{"compound": "rhombohedral In2Hf2C", "space_group": "R-3m", "system": "ε_biax = -1.5% in the (0001) plane", "method": "r2SCAN", "cell volume per atom [Å³/atom]": 19.0}